Computed values

GGA-PBEsol predicts that a (11-20)-oriented surface of BaVRuO6 (space group P312) (5.1 Å film) (remark: not the ground state) has a calculated VBM–CBM gap of 0.7 eV.

GGA-PBEsol predicts that Th4CuAg3As4O4 (space group I-42m) has a calculated VBM–CBM gap of 0.0 eV.

GGA-PBEsol predicts that a (100) film of YMnPdSi2 (about 8 Å thick, with Re for the outermost Mn) has a calculated VBM–CBM gap of 0.0 eV.

GGA-PBEsol predicts that a (001) film of TiCoGa2 (about 9 Å thick (on the ordered crystal's own axes), with Al for the outermost Ga) has a calculated VBM–CBM gap of 0.0 eV.

HSE gives a (110)-oriented surface of Sr4O3F2 (space group C2/m) (10.2 Å film) a calculated VBM–CBM gap of 3.0 eV.

GGA-PBEsol gives BaLa2Co (space group R-3m) a calculated VBM–CBM gap of 0.0 eV.

HSE06+D3 gives In2Al5GaTe4S4 (space group Cm) a calculated VBM–CBM gap of 0.6 eV.

HSE predicts that CsAgRuBr3Cl3 (space group P1) (remark: doubtful: the cells may be in different spin or electronic states, so their differences needn't come from the stated change) has a calculated VBM–CBM gap of 1.0 eV.

HISS gives a (10-10) film of Sc2InN (about 14 Å thick (on the ordered crystal's own axes), with Tl for the outermost In) a calculated VBM–CBM gap of 0.0 eV.

HSE12 gives a (100)-oriented surface of Ag3PSe4 (space group Pmn2_1) (15.7 Å film) a calculated VBM–CBM gap of 2.1 eV.

HISS+SOC predicts that a (110)-oriented surface of Sr2AuSb (space group Fm-3m) (8.2 Å film) has a calculated VBM–CBM gap of 0.3 eV.

HSE gives a (010)-oriented surface of Cs2Cd2SPo2 (space group C2/m) (11.8 Å film) a calculated VBM–CBM gap of 2.1 eV.